We ran r2SCAN meta-GGA on a neutral Cu vacancy in Ag2CuVTe4 (space group P-42m) (32-atom cell, from the pure elements) (remark: doubtful) and found that its energy of formation is 0.78 eV.
We ran SevenNet-l3i5 (machine-learned potential) on neutral antisite Ni on the Fe sublattice in Co2 Fe1 Ni4 Pd1 (space group P-4m2) (32-atom cell, from the pure elements) and found that its energy of formation is 0.29 eV.